AgHf₂Pd₃ in P4mm (uniaxially strained by -0.5% along [001]) was studied in PET-OMat-S (machine-learned potential) (remark: without LO-TO splitting), where its highest zone-center phonon frequency equals 180 cm⁻¹.
Within BEEF-vdW, AlInTe₃ in C2/m is found to have a volume of 36.9 Å³ per atom.
Within DFT-r2SCAN, Ag₃InSr₂ in Cm is found to have a density of states within about 0.2 eV of the Fermi level of 0.569 states/eV per atom, a Drude plasma energy (mean over directions) of 3.312 eV and a resistivity times mean free path, ρλ (mean over directions) of 20.80 10⁻¹⁶ Ω m².
Within rVV10, NbS₂ in R-3m (at 1.5 GPa) is found to have a volume of 19.8 Å³ per atom.
Cs₃NaSe in Pm-3m was studied in PET-MAD-S 1.6 (machine-learned potential), where its formation energy equals -0.67 eV per atom.
AsIn₂N in P4/mmm was studied in HISS, where its density of states within about 0.4 eV of the Fermi level equals 0.277 states/eV per atom and its highest zone-centre vibration of the computed cell equals 272.4 cm⁻¹.
Within WC, La₂O₁₂Ta₂Y₃ in C2/m (remark: doubtful: it includes the strain energy of another functional's geometry) is found to have an energy of mixing from La5Ta2O12 and Y5Ta2O12 in the C2/m structure of 24.86 meV/atom.
Within PET-OMAD-S (machine-learned potential), Cu₂SnY in Fm-3m is found to have a bulk modulus of 93 GPa.
AgCuLaSr in F-43m was studied in HSEsol, where its computed band gap equals 0.00 eV.
AuBiKRb in P2₁/m was studied in BEEF-vdW, where its mean electron effective mass equals 0.20 electron masses.
Within DFT-r2SCAN, AsInO₄ in I4₁/a is found to have a lowest optical phonon at the zone centre (negative if imaginary) of 125.5 cm⁻¹.
Lu3TaO7 in C2221 (on the lattice of La3TaO7) was studied in DFT-r2SCAN (remark: without LO-TO splitting), where its highest zone-center phonon frequency equals 784 cm⁻¹.